* TiNbO4 in #119, uniaxially strained by +2% along [001]: SevenNet-0 (machine-learned potential) strain energy Es 1.273 meV per atom, σ_uniaxial (tensile > 0) 1.649 GPa
* PbSe2 in #140, (001) in-plane biaxial strain of +0.75%: DFT (r2SCAN) strain energy Es 0.911 meV per atom, average of the two in-plane principal stresses (tension taken as positive) 0.720 GPa
* In5GaAsPSb4 in #8, uniaxially strained by -0.5% along [100]: DFT (LDA) strain energy Es 0.119 meV per atom, σ_uniaxial (tensile > 0) -0.253 GPa
* Al4PAs3 in #160, (0001) in-plane biaxial strain of -1%: DFT (r2SCAN) strain energy Es 2.571 meV per atom, average of the two in-plane principal stresses (tension taken as positive) -1.869 GPa
* Al2CS in P-4m2, +4.5% shear strain between [001] and [110]: DFT (LDA) strain energy Es 8.024 meV per atom, stress in shear 3.816 GPa
* BiGaF6 in R-3, +0.5% biaxial strain in the (11-20) plane: DFT (LDA) strain energy Es 0.132 meV per atom, average of the two in-plane principal stresses (tension taken as positive) 0.331 GPa
* Ta6O in #12, +2.4% (001) biaxial strain, out-of-plane dimension fixed: SevenNet-0 (machine-learned potential) strain energy Es 20.79 meV per atom, average of the two in-plane principal stresses (tension taken as positive) 7.948 GPa
* SnSi3 in Imm2, +1.6% uniaxial strain along [001], other dimensions held: r2SCAN+rVV10 strain energy Es 2.828 meV per atom, σ_uniaxial (tensile > 0) 2.417 GPa